IrIn2 in Fddd, (010) surface, 10.0 Å film
functional: PBEsol
density of states N(E) averaged over approximately EF ± 0.2 eV: 0.590 states/eV per atom

Si2CGe in R3m
functional: r2SCAN
density of states N(E) averaged over approximately EF ± 0.2 eV: 0.096 states/eV per atom

lanthanum iridium silicide (LaIrSi3) in I4mm, (1 0 0) surface, thickness t = 8.5 Å
functional: PBE
density of states N(E) averaged over approximately EF ± 0.2 eV: 0.477 states/eV per atom

tungsten molybdenum tantalum nitride (W2MoTaN4) in P3m1, (11-20) surface, thickness t = 4.3 Å
functional: PBEsol
density of states N(E) averaged over approximately EF ± 0.2 eV: 0.584 states/eV per atom